Computed values

| formula | system | method | remark | per-bond log10 TST rate (rate in s⁻¹) for 1 M etchant at T = 80 °C |
|---|---|---|---|---|
| HF2⁻-induced splitting of TiF3-OTi(OH)3 (TiO2 model cluster) at its Ti–O bond under aqueous conditions | 3 extra explicit H2O, [etchant] = 1 M, incoming ligand coordinates to the metal first | r2SCAN-D4/SMD//B3LYP-D4 | this method missed its lab check; the change with temperature is unreliable; the metal has fewer neighbors than in many solids, so may react far more easily than its film; the metal may hold too few waters; ωB97M-V's barriers on metals are below measured ones; forms with a further bridge, which can be much lower, were left out | 6.6 |